| Formula | Symmetry | System | Method | Lowest zone-center optical phonon frequency (negative if imaginary) [cm^-1] |
|---|---|---|---|---|
| trigonal Co2Zn2Ge (cobalt zinc germanide) | P-3m1 | [11-20] axis strained uniaxially by -1.6% | HSE | 118.3 |